transition-state theory on optB88-vdW//r2SCAN+rVV10 (no better than guessing on published processes) run on bare Ru(0001) versus methylated amorphous SiO2 (a model of SiOCH), with 2.8 Si-CH3 and 1.4 OH per nm², initial uptake of dicarbonyl(cyclopentadienyl)(ethyl)ruthenium after the inhibitor acetic acid (100 Pa; a full layer wherever it stays), precursor at 10 Pa (remark: r2SCAN+rVV10 missed its lab check on sticking probabilities; first steps on ideal surfaces, not a film's selectivity; one patch of a glass that a learned potential made; the slab may have a lower form; this approach missed its lab check on selectivity; uptake on Ru(0001) is rough) finished: log10 of the uptake rate ratio of Ru(0001) to SiOCH at 150 °C = -14.9, log10 of the uptake rate ratio of Ru(0001) to SiOCH at 250 °C = -13.3, log10 of the uptake rate ratio of Ru(0001) to SiOCH at 350 °C = -12.2